DFT results

Within r2SCAN molecular dynamics, a PKA on the O sublattice of hafnium oxide (HfO2) (monoclinic baddeleyite structure, axes a < b < c, β = 99°, bonded to 3 Hf, 192-atom cell at 0 K, kicked about 3° off the line of one of its bonds, towards that neighbour, 3° from pointing at a bonded neighbour, 68° from the c axis, on a line that passes 0.1 Å from the Hf atom 2.0 Å ahead) (remark: the pseudopotentials are a few % off in the closest collision) is found to have a farthest excursion of the struck atom (after a recoil of 32.6 eV) of 1.87 Å and a farthest excursion of the struck atom (after a recoil of 35.7 eV) of 2.43 Å.
A PKA on the Si sublattice of silicon (Si) (Fd-3m, no. 227) (144-atom cell, T = 0 K, struck atom bound to 4 Si atoms, initial momentum tilted about 3° from [100] and 52° from the direction of a bonding partner, Si atom 1.4 Å forward along the recoil axis at a lateral offset of 1.9 Å) was studied in r2SCAN molecular dynamics, where its farthest excursion of the struck atom (after a recoil of 6.91 eV) equals 1.43 Å, its farthest excursion of the struck atom (after a recoil of 9.95 eV) equals 2.72 Å, its farthest excursion of the struck atom (after a recoil of 11.9 eV) equals 3.19 Å, its farthest excursion of the struck atom (after a recoil of 14.3 eV) equals 3.59 Å, its farthest excursion of the struck atom (after a recoil of 15.7 eV) equals 3.89 Å and its farthest excursion of the struck atom (after a recoil of 17.2 eV) equals 5.56 Å.
A recoiling O atom in SiO2 (α-quartz structure, bonded to 2 Si, 180-atom cell at 0 K, kicked along [-0.37 -0.63 1 -0.83], 23° from pointing at a bonded neighbour, on a line that passes 0.6 Å from the Si atom 1.5 Å ahead) was studied in r2SCAN molecular dynamics, where its farthest excursion of the struck atom (after a recoil of 11.9 eV) equals 1.23 Å, its farthest excursion of the struck atom (after a recoil of 14.3 eV) equals 1.46 Å, its farthest excursion of the struck atom (after a recoil of 17.2 eV) equals 1.66 Å, its farthest excursion of the struck atom (after a recoil of 20.6 eV) equals 1.79 Å, its farthest excursion of the struck atom (after a recoil of 24.8 eV) equals 1.70 Å and its farthest excursion of the struck atom (after a recoil of 29.7 eV) equals 2.00 Å.
Within r2SCAN molecular dynamics, a recoiling C atom in SiC (P63mc) (4H polytype, on one of the polytype's inequivalent sites, bonded to 4 Si, 192-atom cell at 0 K, kicked along [0.59 -1 0.41 -0.04], 34° from pointing at a bonded neighbour, on a line that passes 0.4 Å from the C atom 3.0 Å ahead) is found to have a farthest excursion of the struck atom (after a recoil of 29.7 eV) of 4.83 Å.
Within r2SCAN molecular dynamics, a PKA on the Mg sublattice of magnesium oxide (MgO) (Fm-3m, no. 225) (184-atom cell, T = 0 K, struck atom bound to 6 O atoms, initial momentum tilted about 3° from [211] and 37° from the direction of a bonding partner, O atom 3.5 Å forward along the recoil axis at a lateral offset of 1.1 Å) is found to have a farthest excursion of the struck atom (after a recoil of 35.7 eV) of 2.53 Å, a farthest excursion of the struck atom (after a recoil of 42.8 eV) of 2.79 Å, a farthest excursion of the struck atom (after a recoil of 51.4 eV) of 3.28 Å, a farthest excursion of the struck atom (after a recoil of 56.3 eV) of 3.59 Å and a farthest excursion of the struck atom (after a recoil of 61.6 eV) of 3.87 Å.
A recoiling Al atom in AlN (P63mc) (wurtzite structure, bonded to 4 N, 192-atom cell at 0 K, kicked along [-0.51 0.89 -0.38 -1], 42° from pointing at a bonded neighbour, on a line that passes 0.5 Å from the N atom 4.3 Å ahead) was studied in r2SCAN molecular dynamics, where its farthest excursion of the struck atom (after a recoil of 11.9 eV) equals 1.50 Å, its farthest excursion of the struck atom (after a recoil of 14.3 eV) equals 1.68 Å, its farthest excursion of the struck atom (after a recoil of 17.2 eV) equals 1.98 Å, its farthest excursion of the struck atom (after a recoil of 20.6 eV) equals 2.44 Å, its farthest excursion of the struck atom (after a recoil of 24.8 eV) equals 2.80 Å and its farthest excursion of the struck atom (after a recoil of 29.7 eV) equals 3.06 Å.
Within r2SCAN molecular dynamics, a PKA on the Ge sublattice of ordered Si0.5Ge0.5 (F-43m, no. 216) (PKA bonded to 4 Si, 144-atom supercell, 0 K, recoil along [0.75 0.4 1], 54° from the direction to a bonded neighbor, impact parameter 1.3 Å relative to the Ge atom 3.7 Å ahead) is found to have a farthest excursion of the struck atom (after a recoil of 6.91 eV) of 2.08 Å, a farthest excursion of the struck atom (after a recoil of 8.29 eV) of 2.39 Å, a farthest excursion of the struck atom (after a recoil of 9.95 eV) of 2.81 Å, a farthest excursion of the struck atom (after a recoil of 11.9 eV) of 3.41 Å, a farthest excursion of the struck atom (after a recoil of 14.3 eV) of 5.14 Å and a farthest excursion of the struck atom (after a recoil of 17.2 eV) of 5.44 Å.
Within r2SCAN molecular dynamics, a recoiling N atom in Si3N4 (β-Si3N4 structure, off the threefold axes, bonded to 3 Si, 182-atom cell at 0 K, kicked along [0.21 -0.78 0.57 1], 27° from pointing at a bonded neighbour, on a line that passes 0.8 Å from the Si atom 1.5 Å ahead) is found to have a farthest excursion of the struck atom (after a recoil of 11.9 eV) of 1.03 Å, a farthest excursion of the struck atom (after a recoil of 14.3 eV) of 1.25 Å, a farthest excursion of the struck atom (after a recoil of 17.2 eV) of 1.68 Å, a farthest excursion of the struck atom (after a recoil of 20.6 eV) of 2.46 Å, a farthest excursion of the struck atom (after a recoil of 22.6 eV) of 2.68 Å and a farthest excursion of the struck atom (after a recoil of 24.8 eV) of 3.04 Å.
Within r2SCAN molecular dynamics, a PKA on the C sublattice of carbon (C) (Fd-3m, no. 227) (T = 0 K, 184 atoms, CN = 4 (C), initial velocity along [-0.04 -0.73 1], 35° off the PKA→bonded neighbor vector, impact parameter b = 0.4 Å to C 2.5 Å ahead) is found to have a farthest excursion of the struck atom (after a recoil of 35.7 eV) of 2.21 Å, a farthest excursion of the struck atom (after a recoil of 42.8 eV) of 2.56 Å, a farthest excursion of the struck atom (after a recoil of 51.4 eV) of 2.96 Å, a farthest excursion of the struck atom (after a recoil of 56.3 eV) of 3.15 Å and a farthest excursion of the struck atom (after a recoil of 61.6 eV) of 3.35 Å.
A PKA on the Al sublattice of alumina (Al2O3) (corundum lattice, 190-atom box at 0 K, struck atom with 6 bonds to O, knock-on direction tilted roughly 3° from [0001], 46° from heading straight at a bonded atom, Al atom 2.6 Å ahead lying 0.1 Å off the initial line of flight) was studied in r2SCAN molecular dynamics, where its farthest excursion of the struck atom (after a recoil of 27.1 eV) equals 1.35 Å, its farthest excursion of the struck atom (after a recoil of 29.7 eV) equals 1.41 Å, its farthest excursion of the struck atom (after a recoil of 35.7 eV) equals 1.53 Å, its farthest excursion of the struck atom (after a recoil of 42.8 eV) equals 1.66 Å, its farthest excursion of the struck atom (after a recoil of 46.9 eV) equals 2.13 Å and its farthest excursion of the struck atom (after a recoil of 51.4 eV) equals 2.38 Å.